tetragonal Na3SbS4 (P-421c) by GGA-PBEsol -> theoretical widest gap near the Fermi level 1.846 eV, theoretical gap between filled and empty levels 1.846 eV